First-principles data

* amorphous HfO2 with 6.7 OH/nm², reaction BuPO3H2 → O2P(OH)Bu* + H* (by O-H scission; BuPO3H2 = butylphosphonic acid), cell footprint 1.19 nm²: r2SCAN+rVV10 (remark: one patch of a glass that a learned potential made) dTS(H–O) of the bond formed in the reaction 1.31 Å, dTS(O–Hf) of the bond formed in the reaction 2.16 Å, O–H separation at the saddle point for the bond that breaks 1.13 Å, lower bound for the imaginary normal-mode frequency of the first-order saddle point 138 1/cm
* bixbyite In2O3, Ba atom occupying an In lattice site, Wyckoff 8a site, 6-fold coordinated by O, mean neighbour distance 2.18 Å: r2SCAN with HSE06 band edges + a polaron self-interaction correction (remark: this method missed its lab check on levels) E_ZPL (electron capture, initial charge 0) 1.57 eV, Franck–Condon shift for electron capture at charge 0 0.82 eV, avg. phonon energy (e⁻ capture at q = 0) 51 meV, lower-bound estimate of the Huang–Rhys parameter S for electron trapping in charge state 0 16.2, classical electron capture barrier ΔEb (initial charge 0) 0.17 eV, FWHM at 300 K of the luminescence from electron capture by a centre of charge 0 0.55 eV
* amorphous phase of InGaZnO4 (270 K/ps quench), O atom (bonded to 2 In and 1 Ga; 2.99 Å from the defect) at interstitial H (charge -1; as H on metal; nearest metals In at 1.9 Å, In at 1.9 Å, Zn at 2.9 Å, Ga at 3.1 Å and Zn at 3.7 Å): LAK on r2SCAN geometries (remark: such values missed their lab check; a learned potential made the glass; usually not the lowest form at this charge) C_Q(¹⁷O) 5.15 MHz
* Y/F co-substituted tetragonal HfO2 of space group P42/nmc, with Y on 12.5% of cation sites and F on 6.25% of anion sites, cell and ions relaxed to zero stress, single Hf28Y4O60F4 SQS cell: DFT (LDA) (remark: the same calculation in r2SCAN+rVV10 missed its lab check; the tetragonal cell is distorted, and is tetragonal only on average; linear only in small fields) εr^S (static, mean) 34.9, lowest principal low-frequency permittivity at constant strain, electronic plus ionic 21.4, intermediate principal static dielectric constant (strain-clamped) 34.8, largest principal static εr at constant strain 48.4
* InP(100)-(2×2), ending in P dimers with one H each, etch step *In + *PH2 + HF(g) → *In-F + PH3(g) (HF turning PH2 into PH3; once the site has reacted with 1 HF), simulation cell with a 1.39 nm² cross-section parallel to the surface: RPBE//r2SCAN+rVV10 (remark: not checked against measurements; a spin crossing wasn't calculated) activation energy from the adsorbed state 0.43 eV, transition-state energy relative to the separated reactants 0.24 eV
* amorphous InGaZnO_x (In/Ga/Zn molar ratio 3/1/1), O atom (bonded to 2 In and 1 Ga at 1.88 to 2.15 Å) (the higher in coupling of 2 such), quenched, defect-free, sample ID 4: HSE06 on r2SCAN geometries (remark: such values missed their lab check; a learned potential made the glass) C_Q(¹⁷O) 3.49 MHz
* a-Si3N4 surface bearing 4.3 NH2 groups and 4.3 NH groups per nm², reaction MoCl5 → MoCl5* (in which the surface's Si-N bond parts), cell footprint 1.16 nm²: rev-vdW-DF2//r2SCAN+rVV10 (remark: r2SCAN+rVV10 missed its lab check on barriers; includes a surface proton's move; its edge-sharing tetrahedra may be unusually reactive; one patch of a glass that a learned potential made; the slab has a lower form) activation barrier from the adsorbed state 1.37 eV
* gaseous In(OMe)2, name: dimethoxoindium: binary-encounter-Bethe (BEB) theory on Hartree-Fock orbitals with an ωB97M-V threshold (remark: not checked against measurements) electron-impact ionisation rate coefficient for Maxwellian electrons at kT = 2 eV 3.2e-16 m³/s, electron-impact ionisation rate coefficient for Maxwellian electrons at kT = 3 eV 2.4e-15 m³/s, electron-impact ionisation rate coefficient for Maxwellian electrons at kT = 5 eV 1.5e-14 m³/s, electron-impact ionisation rate coefficient for Maxwellian electrons at kT = 10 eV 7.9e-14 m³/s
* diamond-cubic Ge, substitutional Mn impurity, each chemical potential set to the energy per atom of the pure element: rev-vdW-DF2 with HSE06 band edges (remark: an unsure finite-size correction; not checked against measurements) formation energy with the Fermi level at midgap 1.27 eV, thermodynamically stable charge state at EF = E_VBM + Eg/2 -1 e
* C2H6(ads) → 2 CH3(ads) on RuAl(100) with Al termination: optB88-vdW//rev-vdW-DF2 (remark: not checked against measurements) reaction energy for separately adsorbed reactants and products -0.40 eV
* alpha-quartz SiO2 (space group P3221), C atom occupying an O lattice site, ground-state structure at each charge state q: DFT-HSE06 (remark: not checked against measurements) Ω_rel for q = -1 with EF at the valence-band maximum 9.8 Å³, Ω_rel for q = -1 with EF at the conduction-band minimum -7.1 Å³
* amorphous Al2O3 with 7.2 OH/nm², reaction O-H* + SiMe2(C2H4CF3)(NMe2) → O-SiMe2(C2H4CF3)* + HNMe2 (SiMe2(C2H4CF3)(NMe2) = (dimethylamino)dimethyl(3,3,3-trifluoropropyl)silane), cell footprint 1.11 nm²: rev-vdW-DF2//r2SCAN+rVV10 (remark: r2SCAN+rVV10 missed its lab check on barriers; a higher saddle may lie on the way; one patch of a glass that a learned potential made; the saddle covers only part of the step; the slab has a lower form) activation barrier from the adsorbed state 0.75 eV, transition-state energy relative to the separated reactants -0.47 eV
* shorted MIM capacitor with a wurtzite AlN(0001) dielectric and Pt(111) electrodes, 10 cation planes thick, fcc Pt strained to fit the film, abrupt single-domain model, at the interface that the polarization points away from: r2SCAN+rVV10 (remark: not checked against measurements; an electrode reconstructed) d(outermost film cations–first electrode plane) 2.64 Å, first-layer buckling of the electrode 0.35 Å, Bader charge per unit area of the electrode half nearer the interface 1.25 e/nm², mean N Bader charge (outermost N sites of the film) -1.94 e, largest outward offset of the film's N from its terminal cation layer 0.53 Å
* bare Cu(100), ordered monolayer of the phosphonic acid C2H7O3P (R-PO(OH)2 → RPO3H* + ½ H2, R = ethyl), 3.94 molecules per nm², 1 per cell: optB88-vdW on rev-vdW-DF2 geometries (remark: this kind of calculation missed its lab check; such changes were mostly too negative; noisy by about 0.05 eV) Φ_coated − Φ_uncoated -1.26 eV
* bare (110) face of tungsten, methoxo(methyl)bis(methylcyclopentadienyl)hafnium adsorbed on a full inhibitor layer of 3-hexyne (bound by hexyne → C6H9* + ½ H2; 3.4 per nm²), 1.48 nm² slab cell, gas phase at 10 Pa: transition-state theory on rev-vdW-DF2//r2SCAN+rVV10 (remark: not checked against measurements; with estimated vibrations) common logarithm of the fraction of sites occupied by the intact molecule at equilibrium at 250 °C, disregarding reactions -9.7
* diamond cubic Si, Cu interstitial defect, q = +1, n_def = 1 × 10²⁰ cm⁻³, no scattering by free carriers: r2SCAN + T-matrix and Boltzmann transport (remark: this method missed its lab check on dopants that give free carriers; rough, as an atom is too loosely held to be harmonic) phonon thermal conductivity at 300 K with mean free paths limited to 20 nm by boundary scattering 14.5 W/m-K, phonon thermal conductivity at 300 K with mean free paths limited to 100 nm by boundary scattering 30.1 W/m-K, phonon thermal conductivity at 300 K with mean free paths limited to 1000 nm by boundary scattering 47.7 W/m-K
* amorphous InGaO_x (In/Ga = 1/1), O atom (bonded to 3 In and 1 Ga; 3.19 Å from the defect) at an O vacancy holding two H (charge +2; as one H on metal and a hydroxyl; the missing O was bonded to 1 In and 2 Ga; nearest metals In at 2.0 Å, Ga at 2.2 Å, Ga at 2.2 Å, Ga at 3.2 Å and In at 3.3 Å): LAK on r2SCAN geometries (remark: such values missed their lab check; a learned potential made the glass; the structure isn't a minimum in HSE06) C_Q(¹⁷O) -1.94 MHz
* electron-impact ion-pair formation from gas-phase FeOF2 giving FeOF⁺ and F⁻: ωB97M-V//ωB97X-D3(BJ) (remark: not checked against measurements; a ground state's spin is unsure) thermochemical threshold at 0 K 10.91 eV
* gas-phase ion-pair formation e⁻ + Hf(NMe2)3(OH) → Hf(NMe2)3⁺ + OH⁻ + e⁻: PBE0-D3(BJ)//ωB97X-D3(BJ) (remark: not checked against measurements) thermochemical threshold at 0 K 9.26 eV
* gas-phase dissociative ionization e⁻ + Sn(dmamp)2 → Sn(dmamp) + dmamp⁺ (rearranged) + 2 e⁻, dmamp: 1-dimethylamino-2-methyl-2-propoxo: B2GP-PLYP-D3(BJ)//ωB97X-D3(BJ) (remark: not checked against measurements) thermochemical threshold at 0 K 8.71 eV
* gas-phase dissociative electron attachment e⁻ + MoCp(OH)2 → Mo(OH)2⁻ + Cp: r2SCAN-D4//ωB97X-D3(BJ) (remark: not checked against measurements; a ground state's spin is unsure) thermochemical threshold at 0 K 2.79 eV
* CaTiO3 crystallized in a perovskite lattice, (110) film clamped to the lattice of SrRuO3, space group Pna21, pseudocubic axes a ≤ b, single domain at 0 K and fixed strain: DFT (LDA) (remark: the same calculation in r2SCAN+rVV10 missed its lab check; the cell is polar, so this may be a frozen ferroelectric's response; r2SCAN+rVV10 overestimates undoped CaTiO3's permittivity) out-of-plane εr between E = −1 and +1 MV/cm 129, out-of-plane induced polarization at 1 MV/cm 11.37 μC/cm², out-of-plane energy storage density at 1 MV/cm 5.43 J/cm³
* Ru (space group P63/mmc), (0001) face, unreconstructed surface: r2SCAN+rVV10 on rescaled PBEsol geometries (remark: not checked against measurements) surface formation energy 3.2 J/m2
* pair of neutral Ru and Bi atoms in vacuum, ΔE = E_pair − ΣE_atom, lowest electronic state identified: scalar-relativistic LDA (remark: not checked against measurements; lacks spin-orbit coupling, which matters here) interaction potential at an internuclear distance of 1.2 Å 129.4 eV, interaction potential at an internuclear distance of 1.3 Å 84.07 eV, interaction potential at an internuclear distance of 1.4 Å 53.73 eV, interaction potential at an internuclear distance of 1.5 Å 33.48 eV, interaction potential at an internuclear distance of 1.6 Å 20.13 eV, interaction potential at an internuclear distance of 1.8 Å 5.361 eV